Computed values

We ran DFT (r2SCAN) on oxygen interstitial near the heterointerface of an amorphous HfO<sub>2</sub> film on amorphous In<sub>2</sub>O<sub>3</sub> (2.9 Å into the amorphous In2O3 from interface 2, bonded to 1 Hf + 2 In at charge +1, bonded to 4 In at charge -2, Fermi level at the VBM of amorphous In2O3, against O2 molecules) (remark: one site in one model; the defect moves or rebonds away from this site; not checked against measurements) and found that its formation energy of the defect with charge q = 0 is 0.53 eV.
When an O atom (bonded to N of the surface) of reacted O3 (split into OH (with H from the slab, on Si), O (on Si) and O (on N)) on β-Si3N4(0001) with 6.0 Si-H and 6.0 NH per nm² (coverage 0.67 × 10¹⁴ cm⁻²) is calculated with HSE06 ΔSCF on r2SCAN+rVV10 geometries (remark: its lab check passed, but had no case like this; other products may be lower; less sure, as electrons probably drifted into a level that the hole pulls down), the O 1s core-level binding energy (CLBE, from the surface's pre-adsorption vacuum level, aligned to one measured peak) is 537.21 eV.
When atomic I adsorbed on Si-terminated C54-TiSi2(111) precovered with 10.3 Cl per nm² (slab cell with a surface area of 1.36 nm²) is calculated with rev-vdW-DF2 (remark: the surface itself rearranges; the layer rearranges into a higher form than its reference, and a lower one may exist; an adsorbed state may be short-lived; the layer has a lower arrangement that the search missed; may include a further rebuilding of the surface), the shortest adsorbate-to-substrate I–Si bond distance is 2.50 Å.
We ran HSE06 on r2SCAN geometries on a Ga atom (bonded to 4 O; 2.08 Å from the defect) at an O vacancy (charge +2; the missing O was bonded to 3 Ga; nearest metals Ga at 2.1 Å, Ga at 2.1 Å, Ga at 2.6 Å, Ga at 2.8 Å and Zn at 2.9 Å) in amorphous ternary oxide containing gallium and zinc in a mole ratio of 2 to 1 (remark: such values missed their lab check; a learned potential made the glass) and found that its nuclear quadrupole coupling constant C_Q of ⁷¹Ga is 27.7 MHz.
When a pair made of Zr substituting for La and a H interstitial defect in A-type lanthanum oxide (charge -2, atom: O with 5 La at 2.47 to 2.80 Å, 3.4 Å from the defect) is calculated with PBEsol ΔSCF on r2SCAN geometries (remark: such values missed their lab check), the O 1s XPS chemical shift vs. the equivalent site in the defect-free crystal is -0.38 eV and the O 1s core-level binding energy shift relative to the average over O sites in the perfect crystal is -0.63 eV.
When a pair made of N substituting for As and a vacancy on the As sublattice in gallium arsenide (charge +3, Cs symmetry, atom: the defect's N, with 4 Ga as neighbours) is calculated with DFT (r2SCAN), the highest single-atom vibrational wavenumber with all other atoms frozen is 514 cm^-1, the ν̃_E (intermediate-stiffness axis, all other atoms fixed) is 437 cm^-1 and the Einstein-oscillator wavenumber ν̃_E for one atom vibrating along its axis of smallest force constant in an otherwise rigid lattice is 394 cm^-1.
When W substituting for In in monoclinic IGZO (space group P2/m) (Ga and Zn ordered in rows, charge +1, spin 1, on the In site with 6 O at a mean 2.19 Å, about C2h symmetry, nucleus: Ga with 5 O at 1.86 to 2.16 Å, 3.61 Å from the atom with the most spin, mean of 2 alike) is calculated with DD-PBE0 on HSE06 geometries (remark: sensitive to the k-mesh), the ⁶⁹Ga nuclear quadrupole coupling eQV_zz/h is 16.6 MHz and the spin density integrated over the atom's Voronoi cell is 0.002 electrons.
We ran PBEsol on HSE06 geometries on S on O's site next to Ta on Hf's site in monoclinic HfO2 (space group P21/c) (charge 0, spin 1/2, on the O site with 3 Hf at a mean 2.08 Å, about C1 symmetry, nucleus: S with 1 Ta at 2.32 Å, 2 Hf at 2.38 to 2.53 Å and 1 O at 2.66 Å, part of the defect, 2.32 Å from the atom with the most spin) and found that its spin density integrated over the atom's Voronoi cell is 0.035 electrons.
When a shorted capacitor of polar (Pca21) Hf0.5Zr0.5O2 (001) between W(110) electrodes (8 cation planes thick, ordered alloy, bcc W strained to fit the film, abrupt single-domain model, polarization counted from cubic fluorite, with Ru in place of the metal of the electrode's first plane at its top interface, polarized away from the top interface, at the interface that the polarization points toward) is calculated with r2SCAN+rVV10 (remark: not checked against measurements), the surface density of contacts between the film's O and the electrode's W is 8.8 per nm², the length of the shortest contact between oxygen in the film and tungsten in the electrode is 2.02 Å, the mean separation of film O and electrode W atoms in contact across the interface is 2.09 Å, the surface density of contacts between the film's Zr and the electrode's W is 15.1 per nm², the length of the shortest contact between zirconium in the film and tungsten in the electrode is 2.83 Å and the mean separation of film Zr and electrode W atoms in contact across the interface is 3.27 Å.
We ran r2SCAN+rVV10 on a surface Co atom (bonded to 9 Co, and to Cl of the adsorbate; 0.1 Å above the adsorbate-free surface's top heavy atom; one of 4 alike) beside reacted WOCl4 (split into Cl3OW (on Co) and Cl (on Co)) on uncovered (0001) face of cobalt (coverage 1.19 × 10¹⁴ cm⁻²) (remark: other products may be lower) and found that its shortest Co–Co bond is 2.41 Å, its Co-Co bond length (max) is 2.54 Å and its Co(surface)-Cl(adsorbate) bond distance is 2.31 Å.
We ran harmonic transition-state theory on optB88-vdW//rev-vdW-DF2 on the reaction N2H4* → 2 NH2* on Ir(211) precovered with 1.6 hfac per nm² (1.82 nm² cell, hfac: hexafluoroacetylacetonate) (remark: the same calculation in rev-vdW-DF2 missed its lab check on clean surfaces' barriers) and found that its decadic logarithm of the forward rate coefficient in s⁻¹ at 200 °C is 11.7, its decadic logarithm of the forward rate coefficient in s⁻¹ at 300 °C is 12.0, its decadic logarithm of the forward rate coefficient in s⁻¹ at 400 °C is 12.2 and its log10 of the backward rate constant in site⁻¹ s⁻¹ at 300 °C and unit coverages is -5.9.
We ran r2SCAN+rVV10 on a top Hf atom (originally bonded to 6 F; already out on the surface, 6.3 Å from its lattice site) carrying 3 C2H5 (the surface has 3 F fewer) on fluorinated monoclinic HfO2(-111), with 18.3 F per nm² (in a rebuilt form of the surface, 1.31 nm² cell) (remark: the surface has many rebuilt forms, and lower ones may exist; the surface is metastable, as it has a lower form) and found that its Hf Bader charge is 2.43 e, its sum of the Bader charges of the ligands is -1.57 e, its Δz(Hf), outward positive is 0.08 Å, its minimum Hf-surface bond length is 2.25 Å and its no. of Hf-surface bonds left is 3.
When HfO<sub>2</sub> (Pbcn, SG 60) with tin at 6.25% of cation sites (epitaxial constraint: polar phase (001), biaxial strain -2%, orientation of lowest energy for this phase, 1 SQS, Hf<sub>30</sub>Sn<sub>2</sub>O<sub>64</sub>) is calculated with DFT (LDA) (remark: not checked against measurements), the shortest pseudocubic lattice parameter is 4.878 Å, the length of the middle pseudocubic axis is 5.082 Å and the longest pseudocubic lattice parameter is 5.668 Å.
We ran DFT (r2SCAN) on a Ga atom (bonded to 5 O; 3.54 Å from the defect) at an O vacancy (charge +2; the missing O was bonded to 1 In and 2 Ga; nearest metals In at 2.3 Å, Ga at 2.5 Å, Ga at 2.9 Å, Ga at 3.1 Å and Ga at 3.3 Å) in amorphous In-Ga oxide (In:Ga = 1:5) (remark: not checked against measurements; a learned potential made the glass; includes a lasting rearrangement of the glass; without the cell's charged background, about 0.2 eV higher per unit of positive charge; with the core hole its sign may differ) and found that its initial-state Ga 1s core-level binding energy shift relative to the Ga average in the defect-free film is -0.28 eV and its ΔE<sub>B</sub>(Ga 1s, initial state) with respect to the same site in the defect-free cell is -0.18 eV.
When the reaction O-AlMe(OiPr)* + N2O → O-Al(OMe)(OiPr)* + N2 (oxidant's insertion; following O-H* + AlMe2(OiPr) → O-AlMe(OiPr)* + CH4; the grafted Al is bonded to one O and one OH of the surface) on α-Al<sub>2</sub>O<sub>3</sub>(0001) hydroxylated to 15.3 bridging OH/nm² (A<sub>cell</sub> = 1.37 nm²) is calculated with RPBE//r2SCAN+rVV10 (remark: not checked against measurements), the barrier height ΔE‡ referenced to the adsorbed reactant state is 1.67 eV, the TS energy relative to isolated reactants is 1.77 eV, the activation barrier for the reverse reaction, starting from the adsorbed products is 4.44 eV and the overall energy barrier including desorption (largest rise from any state to a subsequent one) is 1.77 eV.
When a recoiling Ga atom in GaN (space group P63mc) (wurtzite structure, bonded to 4 N, 192-atom cell at 0 K, kicked along [0.78 0.11 -0.89 -1], 52° from pointing at a bonded neighbour, on a line that passes 1.1 Å from the Ga atom 4.4 Å ahead) is calculated with r2SCAN molecular dynamics, the maximum PKA displacement at a recoil energy of 29.7 eV is 4.44 Å.
We ran RPBE//rev-vdW-DF2 on the reaction Rh(CH2CHCH2)(CO)2* → Rh(CH2CHCH2)(CO)* + CO* on Al/Rh-terminated RhAl(110) precovered with 15.8 Rh per nm² (1.01 nm² cell) and found that its transition-state energy relative to the gas-phase reactant is -1.91 eV and its ΔΔE_TS (covered − clean, each vs. gas phase) is -0.64 eV.
We ran detailed balance with unit sticking on rev-vdW-DF2 on AlCl2F adsorbed on Al-terminated D023-ZrAl3(110) (remark: this method missed its lab check on binding energies) and found that its log10 of the desorption rate constant in s⁻¹ at 200 °C is -6.8, its log10 of the desorption rate constant in s⁻¹ at 300 °C is -2.7 and its log10 of the desorption rate constant in s⁻¹ at 400 °C is 0.2.
When the reaction Si-O + H2 → Si-H + H-O of one molecule with one Si-O bond in ZrSiO<sub>4</sub> with an amorphous structure (single typical site: bond length 1.64 Å, Si under attack with 4 O neighbors, departing O with 2 Si neighbors and a bond angle of 120°) is calculated with PBE0-D3(BJ) on r2SCAN+rVV10 geometries (remark: the same calculation in r2SCAN+rVV10 missed its lab check on reaction energies; a learned potential made the glass; other bonds change too; the search is unsure in glasses with a metal), the energy change on reaction, starting from the free gas and the gas-free glass (negative when favoured) is 1.50 eV.
We ran hybrid DFT (HSE06) on an In dangling bond (backed by two As and one O) near the interface of HfO2 on In-terminated InAs(001) (0.3 Å into the InAs from interface 1, the upper cation-terminated (001) face of InAs against HfO2, total charge 0, reaction: In• + NH3 → In-NH2 + H) (remark: one path at one site in one model; the released atom ends up bonded, not free; not checked against measurements) and found that its saddle-point energy relative to the neutral dangling bond and NH<sub>3</sub> at infinite separation is 2.08 eV and its ΔE<sub>FS</sub> vs. DB⁰ + NH<sub>3</sub>(g) is 1.16 eV.
We ran HISS + one-dimensional multiphonon theory with HSE06 coupling on Cu substituting for Ga in CuAu-I ordered InGaAs<sub>2</sub> (net spin moment: 1 μB for charge -1, 0 μB for charge -2) (remark: other routes probably dominate; such values missed their lab check badly, and real capture can be far faster) and found that its electron capture cross section by direct multiphonon emission at 300 K for the defect in charge state -1 is 2e-22 cm².
When an O atom (bonded to 2 In and 1 Ga; 2.95 Å from the defect) at an O vacancy (charge 0; the missing O was bonded to 3 In and 1 Ga; nearest metals In at 1.7 Å, Ga at 1.8 Å, In at 2.2 Å, In at 2.6 Å and Ga at 3.0 Å) in amorphous In-Ga oxide (In:Ga = 1:1) is calculated with DFT (r2SCAN) (remark: such values missed their lab check; a learned potential made the glass), the ¹⁷O quadrupole coupling constant (C_Q) is 4.14 MHz and the EFG asymmetry parameter η is 0.46.
We ran r2SCAN+rVV10 on the reaction O-Mn(EtCp)* + H2S → O-Mn(SH)* + EtCpH (co-reactant's ligand exchange; following O-H* + Mn(EtCp)2 → O-Mn(EtCp)* + EtCpH; the grafted Mn is bonded to one O and one OH of the surface) on alpha-cristobalite SiO<sub>2</sub> (101) surface, single silanol coverage 4.9 /nm² (in-plane supercell area 1.63 nm²) and found that its net charge of the reacting Mn atom from Bader analysis of the transition state is 1.39 e, its net charge of the reacting S atom from Bader analysis of the transition state is -0.36 e and its net charge of the reacting H atom from Bader analysis of the transition state is 0.23 e.
When the reaction HCN* → CN* + H* on Al-terminated Ni2Al3(10-11) is calculated with rev-vdW-DF2 (remark: not checked against measurements), the reaction energy relative to isolated adsorbed species, without coadsorbate interactions is 0.49 eV.
We ran r2SCAN+rVV10 on the reaction C3H7* → H* + C3H6(g) (β-hydride elimination; the group's β H atom goes to the Si atom that bore the alkyl) at the two atoms of one dimer (Si-C3H7 and Si-H) on otherwise H-passivated Si(001)-(2 × 1) surface (A<sub>cell</sub> = 2.36 nm²) (remark: not checked against measurements) and found that its E(separated products) − E(initial state) is 1.58 eV, its ΔE<sub>r</sub> to the adsorbed state, before desorption is 1.39 eV and its desorption energy of the gas-phase product is 0.18 eV.
When polar orthorhombic (Pca21) ZrO2 with Ca on 3.12% of the cation sites, compensating vacancies on 1.56% of the O sites and uncompensated vacancies on 3.12% of the O sites (stress-free, one quasi-random Zr31CaO61 cell, uniform polarization reversal with the polar and spacer layers swapping roles) is calculated with DFT (r2SCAN) (remark: the same calculation in r2SCAN+rVV10 missed its lab check; an electronic state is unsure; real films switch at far lower fields), the E<sub>c</sub>,int from the path's maximum slope, forward direction is 7.1 MV/cm and the intrinsic coercive field from the maximum slope of the switching path, backward is 3.1 MV/cm.
We ran HSE06 on r2SCAN+rVV10 geometries on a bilayer of PtSSe (S-Pt-Se from the bottom) on SnS2 in AbC BaC stacking (sites lettered from the bottom, anions in capitals, strained to a common lattice) (remark: not checked against measurements) and found that its energy of the top of the valence band measured from the vacuum level on the upper side, at 0.31 of the distance from Γ to K is -5.993 eV, its layer 1 character of the valence-band maximum (bottom layer = 1) is 13 %, its layer 2 character of the valence-band maximum (bottom layer = 1) is 87 %, its CBM energy at the M point referenced to the top-surface vacuum level is -4.331 eV, its CBM weight on layer 1 from the bottom is 97 % and its CBM weight on layer 2 from the bottom is 3 %.
We ran ωB97M-V/C-PCM//B3LYP-D4 on the aqueous cleavage of the Ti-O bond of Ti(OH)3-OTi(OH)3 (a cluster model of TiO2) by HF2⁻ with NH4⁺ (3 further explicit waters, etchant at 1 mol/L, its parts already together, a path on which the metal first binds the new group) (remark: this method missed its lab check; includes the metal's uptake of water; the metal may hold too few waters; forms with a further bridge, which can be much lower, were left out) and found that its G<sub>rel</sub> of intermediate 3 (bond intact, new non-H2O ligand on metal, zero at separated reactants, 25 °C) is -55.1 kJ mol⁻¹, its relative Gibbs energy of TS4 (Ti-O bond breaking, 25 °C, separated reactants set to zero) is -33.4 kJ mol⁻¹ and its Gibbs free energy change from the separated reactants to the product complex at 25 °C is -37.0 kJ mol⁻¹.
We ran HSE06 on r2SCAN geometries on an O atom (bonded to 2 In, 1 Ga and 1 Zn; 3.04 Å from the defect) at interstitial H (charge -1; as H on metal; nearest metals In at 1.8 Å, Zn at 2.7 Å, In at 2.9 Å, In at 3.3 Å and Ga at 3.3 Å) in amorphous In-Ga-Zn-O (In:Ga:Zn = 10:1:1) (remark: such values missed their lab check; a learned potential made the glass; the structure isn't a minimum in HSE06; usually not the lowest form at this charge) and found that its ¹⁷O quadrupole coupling constant (C_Q) is 1.61 MHz.
When polar orthorhombic (Pca21) HfO2 with Sc on 6.25% of the cation sites and compensating vacancies on 1.56% of the O sites ((001) film at 0% biaxial strain, one quasi-random Hf30Sc2O63 cell, uniform polarization reversal with the polar and spacer layers swapping roles) is calculated with DFT (PBEsol) (remark: not checked against measurements), the end-point energy difference of the switching path (final minus initial) at fixed dopant arrangement is 12.7 meV per formula unit and the spontaneous polarisation along c, taken as half the switched charge is 50.5 μC/cm².
When the surface dissociation step SiCl<sub>2</sub>F<sub>2</sub>* + * → SiClF<sub>2</sub>* + Cl* on Si/Ti-terminated Ti<sub>5</sub>Si<sub>3</sub>(0001) is calculated with harmonic transition-state theory on rev-vdW-DF2 (remark: this method missed its lab check on barriers; the program warned about an electronic state; the barrier may be too low, as DFT didn't follow the whole path; it probably has a faster way to split), the decadic logarithm of the forward rate coefficient in s⁻¹ at 200 °C is 9.9, the decadic logarithm of the forward rate coefficient in s⁻¹ at 300 °C is 10.4, the decadic logarithm of the forward rate coefficient in s⁻¹ at 400 °C is 10.8, the log10 of the backward rate constant in site⁻¹ s⁻¹ at 300 °C and unit coverages is -5.5 and the log10 of the probability of reaction per surface impingement from the gas at 300 °C is 0.0.
When an O atom (bonded to 3 In and 1 Ga at 2.01 to 2.23 Å) in amorphous In-Ga-Zn-O (In:Ga:Zn = 2:1:2) (defect-free quenched configuration #6) is calculated with HSE06 on r2SCAN geometries (remark: such values missed their lab check; a learned potential made the glass), the ¹⁷O quadrupole coupling constant (C_Q) is 1.91 MHz.